Calculated properties

With r2SCAN+rVV10 with HSE06 band edges, we obtain for beryllium oxide (10-10) [P6<sub>3</sub>mc] on top of magnesium hydride (110) [P4<sub>2</sub>/mnm], lattice match 3 a valence-band offset (BeO minus MgH<sub>2</sub>) of -1.95 eV and a conduction-band offset (BeO minus MgH<sub>2</sub>) of 2.77 eV.
With r2SCAN+rVV10 with HSE06 band edges, we obtain for a titanium aluminide (101)/zirconia(100) (polar orthorhombic hafnia type) stack an electron barrier height of 1.12 eV.
With r2SCAN+rVV10 with HSE06 band edges, we obtain for the 2D heterostructure hafnium disulfide/palladium disulfide a conduction-band offset (HfS<sub>2</sub> minus PdS<sub>2</sub>) of -0.843 eV.
With r2SCAN+rVV10, we obtain for germanium selenide (100) [Pnma] covered by sodium fluoride (100) [Fm-3m] a W<sub>sep</sub> of 0.256 J/m2, a closest atomic contact across the interface of 3.03 Å and an interface dipole potential step ΔV of -0.0889 eV.
Calculations on the (0001) surface plane of rhombohedral TaW<sub>2</sub>B<sub>6</sub> (R-3m) with r2SCAN yield a γ<sub>surf</sub> of 2.80 J/m2.
With r2SCAN, we obtain for trigonal ZnCr<sub>4</sub>Se<sub>3</sub>S (P-31m) an in-plane strain for the best match to the GaN(0001) substrate without symmetry breaking of 1.8 %, a minimal coincident interface area (MCIA) with GaN(0001) at 2% tolerance of 35 Å², a misfit strain ε on the GaN(0001) substrate (optimal simple match with symmetry preserved) of 1.8 % and an in-plane strain for the best simple epitaxial match to (0001)-oriented GaN of 1.8 %.
With r2SCAN+rVV10, we obtain for Pm-3m KMgF3(100) on P42/mnm TiO2(100) a W<sub>sep</sub> of 0.601 J/m2, a closest atomic contact across the interface of 1.90 Å and an interface dipole potential step ΔV of -0.973 eV.
Calculations on Fm-3m NaF(100) on F-43m GaAs(110) with r2SCAN+rVV10 with HSE06 band edges yield a valence-band offset (NaF minus GaAs) of -4.95 eV and a conduction-band offset (NaF minus GaAs) of 2.58 eV.
With r2SCAN+rVV10, we obtain for cesium lead fluoride (100) [Pm-3m] covered by zinc aluminum selenide (100) [I-4] a W<sub>sep</sub> of 0.150 J/m2, a closest atomic contact across the interface of 3.03 Å and an interface dipole potential step ΔV of 0.214 eV.
With r2SCAN+rVV10, we obtain for monolayer BiOCl on TiN(100) an ideal work of separation (unrelaxed) of 0.542 J/m2, a monolayer–substrate separation of 2.90 Å, a contact work function of 2.89 eV and a shift of the vacuum level caused by the 2D overlayer of 1.20 eV.
With r2SCAN+rVV10, we obtain for sodium bromide (100) [Fm-3m] covered by actinium dihydride (111) [Fm-3m], lattice match 3 (remark: this method failed a lab check: work of separation) a W<sub>sep</sub> of 0.311 J/m2.
Calculations on Pm-3m TbMg(110) on C2/m Lu2Si2O7(110) with r2SCAN+rVV10 with HSE06 band edges (remark: this method failed a lab check: a barrier's change between two metals on one substrate; 4f levels left out) yield an electron barrier height of 1.41 eV and a hole barrier height of 5.32 eV.
Calculations on a β-Al<sub>0.25</sub>Ga<sub>1.75</sub>O<sub>3</sub>/β-AlGaO<sub>3</sub> heterostructure (substrate: β-Al<sub>0.25</sub>Ga<sub>1.75</sub>O<sub>3</sub>(010)) with a dielectric-dependent hybrid + spin-orbit coupling (remark: this method failed a lab check: barrier for holes) yield a valence-band offset (β-Al<sub>0.25</sub>Ga<sub>1.75</sub>O<sub>3</sub> minus β-AlGaO<sub>3</sub>) of 0.0443 eV.
Calculations on orthorhombic ZrNi<sub>3</sub>Be<sub>2</sub> (Cmmm) with LDA yield a net magnetization of 0.00 μB/atom.
With r2SCAN with HSE06 band edges, we obtain for the vanadium nitride/gallium antimonide (100) contact (remark: this method failed a lab check: a barrier's change between two contacts on one III–V crystal; this method failed a lab check: a barrier's change between two nitrides or other such compounds on Si or Ge) an electron barrier height of 0.422 eV and a hole barrier height of 0.115 eV.
Calculations on sodium oxide (111) [Fm-3m] on top of Ba<sub>3</sub>As<sub>2</sub>O<sub>8</sub>(0001) [R-3m] with r2SCAN+rVV10 with HSE06 band edges yield a valence-band offset (Na<sub>2</sub>O minus Ba<sub>3</sub>As<sub>2</sub>O<sub>8</sub>) of 1.25 eV and a conduction-band offset (Na<sub>2</sub>O minus Ba<sub>3</sub>As<sub>2</sub>O<sub>8</sub>) of -1.43 eV.
Calculations on ordered inverse spinel magnesium orthostannate (P4<sub>1</sub>22) with r2SCAN yield a theoretical electronic band gap of 3.77 eV.
Calculations on Pm-3m BaSnO3(110) on C2/c Ba2ZnO3(010), fit 2 with r2SCAN+rVV10 with HSE06 band edges yield a valence-band offset (BaSnO<sub>3</sub> minus Ba<sub>2</sub>ZnO<sub>3</sub>) of -2.05 eV and a conduction-band offset (BaSnO<sub>3</sub> minus Ba<sub>2</sub>ZnO<sub>3</sub>) of -3.94 eV.
Calculations on a silver(100) contact to ML antimony telluride with r2SCAN+rVV10 yield an ideal work of separation (unrelaxed) of 0.866 J/m2, a monolayer–substrate separation of 2.54 Å, a contact work function of 4.32 eV and a shift of the vacuum level caused by the 2D overlayer of -0.0947 eV.
With r2SCAN+rVV10 with HSE06 band edges, we obtain for magnesium oxide (100) [Fm-3m] on top of YNiBi(110) [F-43m], lattice match 2 a valence-band offset (MgO minus YNiBi) of -3.92 eV and a conduction-band offset (MgO minus YNiBi) of 2.55 eV.
With r2SCAN+rVV10, we obtain for barium tungstate (101) [I4<sub>1</sub>/a] covered by ruthenium(0001) [P6<sub>3</sub>/mmc] (remark: this method failed a lab check: work of separation) a W<sub>sep</sub> of 0.641 J/m2.
With r2SCAN+rVV10, we obtain for bismuth vanadate (11-1) [C2/c] covered by platinum(110) [Fm-3m] a closest atomic contact across the interface of 2.03 Å and an interface dipole potential step ΔV of 0.805 eV.
With r2SCAN+rVV10, we obtain for TiRu(111) [Pm-3m] covered by tungsten(111) [Im-3m], lattice match 3 a W<sub>sep</sub> of 7.31 J/m2, a closest atomic contact across the interface of 2.67 Å and a contact potential difference Φ(W) − Φ(TiRu) of 0.0719 eV.
With r2SCAN+rVV10 with HSE06 band edges, we obtain for the 2D heterostructure molybdenum disulfide/platinum ditelluride a conduction-band offset (MoS<sub>2</sub> minus PtTe<sub>2</sub>) of -0.178 eV.